Calculated properties

1. C10H13BiCl2O2 (P-1): r2SCAN+rVV10 energy separation ΔE to the next valence band 0.09 eV
2. Bi2GaSe4Cl (No. 12): r2SCAN+rVV10 energy separation ΔE to the next valence band 0.05 eV
3. Ag4ClF3 (No. 59): DFT (r2SCAN) energy separation ΔE to the next valence band 0.00 eV
4. C13H17BrO5S (No. 4): r2SCAN+rVV10 energy separation ΔE to the next valence band 0.06 eV
5. barium metasilicate (BaSiO3) (No. 15): DFT (r2SCAN) energy separation ΔE to the next valence band 0.00 eV
6. CsKAgP (No. 11): r2SCAN+rVV10 energy separation ΔE to the next valence band 0.24 eV
7. LiTlY2Cl8 (No. 10): r2SCAN+rVV10 energy separation ΔE to the next valence band 1.22 eV
8. C11H9CdN7O4 (No. 2): r2SCAN+rVV10 energy separation ΔE to the next valence band 0.00 eV
9. RbCaBrCl2 (No. 99): r2SCAN+rVV10 energy separation ΔE to the next valence band 0.00 eV
10. BaAl2Se2S2 (No. 66): r2SCAN+rVV10 energy separation ΔE to the next valence band 0.19 eV
11. Tl5Nb2S4Br9 (Immm): r2SCAN+rVV10 energy separation ΔE to the next valence band 0.64 eV
12. In2AlF9 (No. 150): DFT (r2SCAN) energy separation ΔE to the next valence band 0.00 eV